Simulation summary

Al2CuSi2O7F2 (Pnma), neutral vacant Al site, μ_Al at the Al-rich limit
functional: r2SCAN
unrelaxed defect formation energy: 15.66 eV